DFT results

* La4AsS3 in #139: r²SCAN+rVV10 CIE L* 44, CIELAB a* -5, b* value -14, C* 14
* V3Mn4Ga in Pmmm: DFT-r2SCAN cell volume per atom 13.6 Å³ per atom
* ScAu2Zn2 in #139: DFT-r2SCAN mean Bader atomic volume of scandium 11.5 Å3, mean Bader atomic volume of gold 25.1 Å3, mean Bader atomic volume of zinc 13.5 Å3
* Zr2MoRu in P4/mmm: DFT-r2SCAN Re εr at 633 nm wavelength -2.5, imaginary dielectric function ε2(633 nm) 21
* Y8Au3Te4Se in #166: r²SCAN+rVV10 wavelength of the dip in R(λ) 630 nm, reflectance R(λ_dip) 25 %
* V3Cr3Ga2 in #155: DFT-r2SCAN B0 112 GPa
* MnCo5Al6 in #65: DFT-r2SCAN B0 162 GPa
* EuCm(PO4)2 in I-4m2: DFT-r2SCAN formation energy per atom -3.06 eV per atom